DFT results

L12 Pd3Fe [Pm-3m], (111) surface, 6.6 Å film by GGA-PBEsol -> density of states within about 0.2 eV of the Fermi level 0.923 states/eV per atom, spin polarisation near the Fermi level -45.45 %, largest spin moment on one atom 3.241 μB
BaNi2As2 [C2/m] by r2SCAN meta-GGA -> density of states within about 0.2 eV of the Fermi level 0.653 states/eV per atom
C54 Si2Ti, (010) facet, film 12.3 angstroms in thickness by GGA-PBEsol -> density of states within about 0.2 eV of the Fermi level 0.505 states/eV per atom
Ca2N [R-3m], (11-20) surface, 3.6 Å film by r2SCAN meta-GGA -> density of states within about 0.2 eV of the Fermi level 0.348 states/eV per atom
B2 LaMg, (110) facet, film 16.8 angstroms in thickness by PBE+D3(BJ) -> density of states within about 0.2 eV of the Fermi level 1.109 states/eV per atom
Ge2Si2TaTi [C2], (100) facet, film 6.4 angstroms in thickness by r2SCAN meta-GGA -> density of states within about 0.2 eV of the Fermi level 0.484 states/eV per atom
Ni2GaAl2 [P3m1], (11-20) surface, 4.0 Å film by DFT-LDA (remark: doubtful) -> density of states within about 0.2 eV of the Fermi level 0.691 states/eV per atom
SnGe [Pmna] by r2SCAN meta-GGA -> density of states within about 0.2 eV of the Fermi level 0.069 states/eV per atom
CHf4N3 [C2/m], (010) facet, film 4.8 angstroms in thickness by GGA-PBE -> density of states within about 0.2 eV of the Fermi level 0.540 states/eV per atom
ordered Ta0.5Nb0.5 [Cmmm], (010) facet, film 18.5 angstroms in thickness by GGA-PBEsol -> density of states within about 0.2 eV of the Fermi level 1.342 states/eV per atom
O8TiV3 [Immm], (010) facet, film 9.7 angstroms in thickness by GGA-PBE -> density of states within about 0.2 eV of the Fermi level 0.303 states/eV per atom, spin polarisation near the Fermi level 98.37 %, largest spin moment on one atom 1.320 μB
Al [Fm-3m], (001) surface, 6.0 Å film by optB88-vdW (remark: doubtful) -> density of states within about 0.2 eV of the Fermi level 0.377 states/eV per atom